DFT results

Q: What does r2SCAN give for Nb2O3 [No. 15]?
A: The mean interband ε2 from 800 to 2500 nm is 4.9.

Q: What does r2SCAN give for Al5CuPtLa [No. 44]?
A: The mean interband ε2 from 800 to 2500 nm is 29.

Q: What does r2SCAN give for RhTiHf [No. 107]?
A: The mean interband ε2 from 800 to 2500 nm is 41.

Task: estimate the r2SCAN result for Rh5Sc2B2P [No. 127].
Answer: mean interband ε2 from 800 to 2500 nm 26

Task: estimate the r2SCAN result for AlTi4N2 [No. 63].
Answer: mean interband ε2 from 800 to 2500 nm 34

Task: estimate the r2SCAN result for Ir8Cr [No. 139].
Answer: mean interband ε2 from 800 to 2500 nm 65

Task: estimate the r2SCAN result for CuHf4C2 [No. 63].
Answer: mean interband ε2 from 800 to 2500 nm 29

Q: What does r2SCAN give for Pt5GeSi [No. 123]?
A: The mean interband ε2 from 800 to 2500 nm is 26.

Task: estimate the r²SCAN+rVV10 result for PtIrBa2N [No. 123].
Answer: mean interband ε2 from 800 to 2500 nm 11

Q: What does r2SCAN give for Sn4La10N3 [No. 139]?
A: The mean interband ε2 from 800 to 2500 nm is 19.

Task: estimate the r²SCAN+rVV10 result for Bi3NiTe [No. 11].
Answer: mean interband ε2 from 800 to 2500 nm 33

Q: What does r2SCAN give for Sr2Ag3AlGe4 [P-4m2]?
A: The mean interband ε2 from 800 to 2500 nm is 18.

Q: What does r²SCAN+rVV10 give for La5GeBi4 [I4/m]?
A: The mean interband ε2 from 800 to 2500 nm is 12.

Q: What does r2SCAN give for Ti2SiAs3 [No. 115]?
A: The mean interband ε2 from 800 to 2500 nm is 20.

Task: estimate the r2SCAN result for Ba4Bi3MgO12 [Im-3m].
Answer: mean interband ε2 from 800 to 2500 nm 0.22

Task: estimate the r2SCAN result for Ru5W [No. 38].
Answer: mean interband ε2 from 800 to 2500 nm 59

Task: estimate the r2SCAN result for Pd3ScSr2As4 [No. 115].
Answer: mean interband ε2 from 800 to 2500 nm 14

Q: What does r2SCAN give for Ru2YSiC [No. 63]?
A: The mean interband ε2 from 800 to 2500 nm is 30.

Q: What does r2SCAN give for Sc3RuSi3 [C2/m]?
A: The mean interband ε2 from 800 to 2500 nm is 31.

Q: What does r2SCAN give for GaIr2LaP [No. 129]?
A: The mean interband ε2 from 800 to 2500 nm is 28.

Q: What does r2SCAN give for Mo5GeB2 [I4/mcm]?
A: The mean interband ε2 from 800 to 2500 nm is 59.

Q: What does r2SCAN give for Au12Ba [No. 139]?
A: The mean interband ε2 from 800 to 2500 nm is 45.

Q: What does r2SCAN give for CuDyAs2 [No. 129]?
A: The mean interband ε2 from 800 to 2500 nm is 15.

Q: What does r2SCAN give for Pt5Pd5Mo2 [No. 12]?
A: The mean interband ε2 from 800 to 2500 nm is 80.